Simulation summary

[r2SCAN meta-GGA] TiV6Cr2 (space group C2/m, monoclinic): states at the Fermi level per eV per atom of its element (Ti 3d) = 1.07, states at the Fermi level per eV per atom of its element (V 3d) = 1.13, states at the Fermi level per eV per atom of its element (Cr 3d) = 0.88
[r2SCAN meta-GGA] LuNi2Ge2 (space group I4/mmm, tetragonal): states at the Fermi level per eV per atom of its element (Lu 5d) = 0.64, states at the Fermi level per eV per atom of its element (Lu 4f) = 0.002, states at the Fermi level per eV per atom of its element (Ni 3d) = 0.74, states at the Fermi level per eV per atom of its element (Ge 4s) = 0.037, states at the Fermi level per eV per atom of its element (Ge 4p) = 0.30
[r2SCAN meta-GGA] Sr2In2Ge3 (space group C2/m, monoclinic): states at the Fermi level per eV per atom of its element (Sr 4d) = 0.22, states at the Fermi level per eV per atom of its element (In 5s) = 0.014, states at the Fermi level per eV per atom of its element (In 5p) = 0.11, states at the Fermi level per eV per atom of its element (Ge 4s) = 0.011, states at the Fermi level per eV per atom of its element (Ge 4p) = 0.53
[r2SCAN meta-GGA] TlCuCr4Se8 (space group F-43m, cubic): states at the Fermi level per eV per atom of its element (Tl 6s) = 0.015, states at the Fermi level per eV per atom of its element (Tl 6p) = 0.012, states at the Fermi level per eV per atom of its element (Cu 3d) = 0.14, states at the Fermi level per eV per atom of its element (Cr 3d) = 0.027, states at the Fermi level per eV per atom of its element (Se 4p) = 0.076
[r2SCAN meta-GGA] Sr3MgZn3 (space group Cmcm, orthorhombic): states at the Fermi level per eV per atom of its element (Sr 4d) = 0.85, states at the Fermi level per eV per atom of its element (Zn 3d) = 0.005
[r2SCAN meta-GGA] CaRh2B2 (space group I4/mmm): states at the Fermi level per eV per atom of its element (Ca 3d) = 0.080, states at the Fermi level per eV per atom of its element (Rh 4d) = 0.067, states at the Fermi level per eV per atom of its element (B 2p) = 0.089
[r2SCAN meta-GGA] NbIn (space group P21/m, monoclinic): states at the Fermi level per eV per atom of its element (Nb 4d) = 0.51, states at the Fermi level per eV per atom of its element (In 5s) = 0.015, states at the Fermi level per eV per atom of its element (In 5p) = 0.10
[r2SCAN meta-GGA] Cu4Ti7S16 (space group R3m, rhombohedral): states at the Fermi level per eV per atom of its element (Cu 3d) = 0.22, states at the Fermi level per eV per atom of its element (Ti 3d) = 0.11, states at the Fermi level per eV per atom of its element (S 3p) = 0.077
[r2SCAN meta-GGA] Ca7Pt2Ag2 (space group Imm2, orthorhombic): states at the Fermi level per eV per atom of its element (Ca 3d) = 0.38, states at the Fermi level per eV per atom of its element (Pt 5d) = 0.081, states at the Fermi level per eV per atom of its element (Ag 4d) = 0.020
[r2SCAN meta-GGA] La2FeRhSi2 (space group P-4m2, tetragonal): states at the Fermi level per eV per atom of its element (La 5d) = 0.83, states at the Fermi level per eV per atom of its element (La 4f) = 0.076, states at the Fermi level per eV per atom of its element (Fe 3d) = 1.33, states at the Fermi level per eV per atom of its element (Rh 4d) = 0.54, states at the Fermi level per eV per atom of its element (Si 3p) = 0.29
[r²SCAN+rVV10] Y5AlBi2 (space group Pbam, orthorhombic): states at the Fermi level per eV per atom of its element (Y 4d) = 0.71, states at the Fermi level per eV per atom of its element (Al 3p) = 0.18, states at the Fermi level per eV per atom of its element (Bi 6s) = 0.004, states at the Fermi level per eV per atom of its element (Bi 6p) = 0.050
[r2SCAN meta-GGA] Ni5Zn2Al (space group I4/mmm): states at the Fermi level per eV per atom of its element (Ni 3d) = 0.65, states at the Fermi level per eV per atom of its element (Zn 3d) = 0.016, states at the Fermi level per eV per atom of its element (Al 3p) = 0.27
[r2SCAN meta-GGA] Ni6Pd2N (space group Fm-3m): states at the Fermi level per eV per atom of its element (Ni 3d) = 1.40, states at the Fermi level per eV per atom of its element (Pd 4d) = 0.65, states at the Fermi level per eV per atom of its element (N 2p) = 0.52
[r2SCAN meta-GGA] CuAu12Al6 (space group R-3, rhombohedral): states at the Fermi level per eV per atom of its element (Cu 3d) = 0.095, states at the Fermi level per eV per atom of its element (Au 5d) = 0.10, states at the Fermi level per eV per atom of its element (Al 3p) = 0.34
[r2SCAN meta-GGA] Sc2HfTiAs4 (space group P2/m): states at the Fermi level per eV per atom of its element (Sc 3d) = 0.27, states at the Fermi level per eV per atom of its element (Hf 5d) = 0.39, states at the Fermi level per eV per atom of its element (Ti 3d) = 1.42, states at the Fermi level per eV per atom of its element (As 4s) = 0.004, states at the Fermi level per eV per atom of its element (As 4p) = 0.077
[r2SCAN meta-GGA] Y2Sc3S4 (space group P-3m1, trigonal): states at the Fermi level per eV per atom of its element (Y 4d) = 0.49, states at the Fermi level per eV per atom of its element (Sc 3d) = 1.32, states at the Fermi level per eV per atom of its element (S 3p) = 0.080